Calculated properties

DFT-PBE run on Ir3Pt (Cmmm), substitutional Ag impurity at the Pt site (Ag_{Pt}), site fraction 1/8 finished: a-axis lattice constant = 5.504 Å, lattice parameter b = 7.790 Å, unit-cell parameter c = 2.764 Å, mean distance between the dopant and its 12 nearest neighbours = 2.777 Å, lattice volume change on a per-atom basis = 0.261 %
DFT-PBEsol run on inverse spinel Cd2SnO4 (Imma), neutral Cd vacancy (V_{Cd}) (6-fold site), 28-atom supercell (remark: doubtful: the moment doesn't fit the electron count, so bands are partly filled on this k-mesh) finished: calculated largest gap near E_F = 0.315 eV, calculated gap between the highest occupied and lowest unoccupied levels = 0.000 eV